{"formula": "gaseous RhOBr", "case": "name: bromooxorhodium", "xc": "binary-encounter-Bethe (BEB) theory on G0W0 levels//ωB97X-D3(BJ)", "remark": "not checked against measurements", "⟨σ_ion v⟩ for Maxwellian electrons at kT_e = 2 eV [m³/s]": 3.6e-16, "⟨σ_ion v⟩ for Maxwellian electrons at kT_e = 3 eV [m³/s]": 2.8e-15, "⟨σ_ion v⟩ for Maxwellian electrons at kT_e = 5 eV [m³/s]": 1.7e-14, "⟨σ_ion v⟩ for Maxwellian electrons at kT_e = 10 eV [m³/s]": 8.4e-14}
{"formula": "hexafluoroacetylacetone (enol) adsorbed on bare Cu(100)", "case": "coverage 0.99 per nm², intact", "xc": "vdW-DF2", "shortest interfacial C-Cu bond, adsorbate C to substrate Cu [Å]": 2.10}
{"formula": "glassy Ga2O3", "case": "O atom (bonded to 3 Ga; 2.90 Å from the defect) at an O vacancy (charge +2; the missing O was bonded to 3 Ga; nearest metals Ga at 1.7 Å, Ga at 2.1 Å, Ga at 2.8 Å, Ga at 3.1 Å and Ga at 3.6 Å)", "xc": "DFT (r2SCAN)", "remark": "not checked against measurements; a learned potential made the glass; includes a lasting rearrangement of the glass; without the cell's charged background, about 0.2 eV higher per unit of positive charge; with the core hole its sign may differ", "O 1s binding energy shift in the initial-state approximation, relative to the O mean in the pristine film [eV]": -0.31, "initial-state contribution to the O 1s binding energy shift, referenced to the same atom with no defect present [eV]": 0.41}
{"formula": "amorphous HfO2", "case": "reaction Hf-O + H2S → Hf-SH + H-O of one molecule with one Hf-O bond, at one 2.12 Å bond picked for a low transition state, with the attacked Hf bonded to 7 O, and the leaving O to 3 Hf at angles of 103° and 141° to the bond", "xc": "r²SCAN on r²SCAN+rVV10 geometries", "remark": "the same calculation in r2SCAN+rVV10 missed its lab check on reaction energies; a learned potential made the glass; other bonds change too; the search is unsure in glasses with a metal; the attacked bond doesn't fully break", "reaction energy ΔE referenced to the isolated molecule and the bare glass, negative if favorable [eV]": 1.09}
{"formula": "single Zr dopant replacing a host atom 4.0 Å under the Rh(110) surface", "xc": "r²SCAN+rVV10 on rescaled rev-vdW-DF2 geometries", "remark": "the same calculation in rev-vdW-DF2 missed its lab check on pure metals", "formation energy of substitutional Zr on the Rh site (referenced to the elemental solids) [eV]": -2.49, "energy of segregation from the corresponding site 5.2 Å deep to this site (negative if favorable) [eV]": -0.16}
{"formula": "intermetallic Al3Zr", "sg": "I4/mmm, #139", "case": "free-standing (101) slab, 0.44 nm thick,, D0_23 structure, 9-layer slab, both surfaces Al-terminated, cut plane 0.49 Å above the next Al layer", "xc": "PBEsol on rescaled r²SCAN geometries", "remark": "this method missed its lab check on elements' work functions; the relaxation wasn't fully converged", "WF [eV]": 4.37}
{"formula": "hydroxylated wurtzite ZnO(10-10) with 3.0 singly coordinated (terminal) OH, 3.0 bridging OH and 3.0 H2O per nm²", "case": "reaction O-H* + SiH3(NiPr2) → O-SiH3* + HNiPr2 (first ligand exchange), surface cell area 1.34 nm²", "xc": "HSE06-D3(BJ)//r²SCAN+rVV10", "remark": "r2SCAN+rVV10 missed its lab check on barriers; a higher saddle may lie on the way; a lower path may exist; the path ends above the lowest product, and the step's own rise may be far lower; the saddle covers only a later part of the step; the saddle may be that of another motion", "max(E_j − E_i) over all states i and later states j of the reaction path, including the desorbed state [eV]": 0.85}
{"formula": "reaction SiH4* → SiH3* + H* on Si-terminated IrSi(011) (axes b < a < c) precovered with 4.4 PF3 per nm²", "case": "1.57 nm² surface supercell", "xc": "r²SCAN+rVV10//rev-vdW-DF2", "remark": "not checked against measurements; an adsorbed state may be short-lived", "surface reaction energy ΔE, each adsorbate in its own cell [eV]": -0.93}
{"formula": "(V_O + H) complex near the SiO2/Si0.5Ge0.5(001) interface, Si0.5Ge0.5 relaxed", "case": "within non-crystalline SiO2, 0.0 Å from interface no. 1", "xc": "DFT (r2SCAN)", "remark": "one site in one model; this method missed its lab check", "Si-H bond distance, charge state -1 [Å]": 1.512, "harmonic ν(Si-H) at charge state -1 [cm-1]": 2013, "anharmonic Si–H stretching frequency, charge state -1 [cm-1]": 1937, "harmonic Si–D stretching frequency, charge state -1 [cm-1]": 1448, "anharmonic Si-D LVM wavenumber, q = -1 [cm-1]": 1409}
{"formula": "tetragonal SrTiO3", "sg": "I4/mcm", "case": "Ru on Ti's site, net spin 1 μB at charge -1 and 0 μB at charge -2", "xc": "DD-r²SCAN", "remark": "the carrier changes its orbital on the way; depends on the cell's size; may include a distortion of the host itself; from an extrapolated curve; such barriers missed their lab check, and real ones can be far lower", "height of the crossing point above the initial-state minimum in the configuration coordinate diagram, hole capture at q = -2 [eV]": 2.26}
{"formula": "C-type yttrium oxide", "case": "Mn at the Y position, charge -1, spin 5/2, on the Y site with 6 O at a mean 2.28 Å, about S6 symmetry, nucleus: Mn with 6 O at 2.30 Å, part of the defect and with the most spin", "xc": "hybrid DFT (HSE06)", "remark": "transition-metal guests' couplings missed their lab check; the orbital term is left out, and may be large", "⁵⁵Mn isotropic hyperfine coupling constant [MHz]": -160, "axial hyperfine constant b(⁵⁵Mn) (A∥ = A_iso + 2b) [MHz]": -1.57}
{"formula": "GaAlAs2:Si (P-4m2, 12.5% of Al sites, [Si] = 1.4×10²¹ cm⁻³)", "case": "ordered alloy, neutral dopants in a periodic supercell, undoped r2SCAN lattice parameters", "xc": "DFT (r2SCAN)", "remark": "the same calculation in HSE06 missed its lab check", "optical effective mass change with SOC relative to the value without SOC (undoped host, rigid bands, equal electron count) [%]": 0.0}